DFT results

| crystal | system | theory | remark | result |
|---|---|---|---|---|
| a-GaZnO (Ga:Zn = 1:1) | O atom (neighbours Ga at 1.88 Å (which has 4 O), Ga at 1.88 Å (4 O), Ga at 1.89 Å (4 O); 2.84 Å from the defect) at an O vacancy holding one H (charge +1; as H on metal; the missing O was bonded to 1 Ga and 3 Zn; nearest metals Zn at 2.0 Å, Zn at 2.0 Å, Ga at 2.1 Å, Zn at 2.1 Å and Ga at 3.2 Å) | HSE06 on r2SCAN geometries | such values missed their lab check; a learned potential made the glass | oxygen-17 quadrupolar coupling C_Q 5.81 MHz; EFG asymmetry parameter η 0.34 |
| WS2 stack of 6 layers with layer stacking AbA BcB CaC AbA BcB AbA, sites lettered from the bottom | sites lettered from the bottom, anions in capitals | HSE06 on r2SCAN+rVV10 geometries | not checked against measurements | CBM weight on layer 5 from the bottom 0.00 %; CBM weight on layer 6 from the bottom 0.00 % |